Simulation summary

Task: estimate the r²SCAN + T-matrix and Boltzmann transport result for As on Te's site in ZnTe (F-43m) (charge -1, no free-carrier scattering, 1e20 defects/cm³, 300 K, relaxation-time approximation) (remark: this method missed its lab check on dopants that give free carriers; the defect's scattering is probably a little low).
Answer: phonon frequency at 50% cumulative lattice thermal conductivity 0.96 THz and phonon mean free path (MFP) at which cumulative κ reaches 50% of the total 420 nm

Q: What does PBEsol (partly with r²SCAN force constants) + T-matrix and Boltzmann transport give for a Fe-on-Ga substitution in beta-Ga2O3 (C2/m) (octahedral Ga site, charge +1, 2 unpaired electrons, no free-carrier scattering, 1e20 defects/cm³, 300 K, relaxation-time approximation) (remark: the same calculation in r2SCAN missed its lab check on dopants that give free carriers; the defect's scattering is probably a little low; leaves out scattering by the defect's spin or reorientation; the change in the bonds probably reaches beyond the atoms calculated; sensitive to a small gap between the defect's levels)?
A: The phonon frequency at 50% cumulative lattice thermal conductivity is 2.1 THz and the phonon mean free path (MFP) at which cumulative κ reaches 50% of the total is 78 nm.